First-principles data

* 4H-SiC/SiO$_{2}$ heterostructure formed on the polar faces, C atom (bonded to 3 C at 1.52 to 1.56 Å; 0.5 Å from the defect's centre; 5.7 Å into the 4H-SiC from the interface at the Si face (0001) of 4H-SiC) at a Si vacancy (charge +1; spin moment 1 μB; 5.8 Å into the 4H-SiC from the interface at the Si face (0001) of 4H-SiC) in a stack: HSE06 (remark: one small model of the interface; atoms move off their sites) intrinsic-atomic-orbital (IAO) charge of C (ground state) -0.04 e